* CoSi$_{2}$ (cobalt disilicide) (Fm-3m), brittle cleavage parallel to the (211) crystallographic plane, fluorite-type structure, cut between atomic planes 1.08 Å apart, with Co and Si outermost on both sides: r²SCAN areal density of broken bonds 46.3 per nm², elastic stiffness C′_33 (x′_3 along the plane normal) 319 GPa
* Rh$_{2}$Si (Pnma), brittle cleavage parallel to the (001) crystallographic plane, Co2Si-type structure, axes b < a < c, cut between atomic planes 0.80 Å apart, with Rh outermost on both sides: r²SCAN areal density of broken bonds 65.3 per nm², elastic stiffness C′_33 (x′_3 along the plane normal) 368 GPa
* Co (P63/mmc), cleavage on the (10-11) plane, cut between atomic planes 1.56 Å apart: GGA-PBEsol areal density of broken bonds 63.3 per nm², elastic stiffness C′_33 (x′_3 along the plane normal) 399 GPa
* RhSi (rhodium monosilicide) (P2$_{1}$3), brittle cleavage parallel to the (100) crystallographic plane, B20 structure, cut between atomic planes 1.43 Å apart, with Rh and Si outermost on both sides: r²SCAN areal density of broken bonds 63.9 per nm², elastic stiffness C′_33 (x′_3 along the plane normal) 359 GPa
* Si$_{2}$N$_{2}$O (disilicon dinitride oxide) (Cmc2$_{1}$), brittle cleavage parallel to the (110) crystallographic plane, sinoite structure, axes c < b < a, cut between atomic planes 1.47 Å apart, with N outermost on both sides: r²SCAN areal density of broken bonds 7.9 per nm², elastic stiffness C′_33 (x′_3 along the plane normal) 250 GPa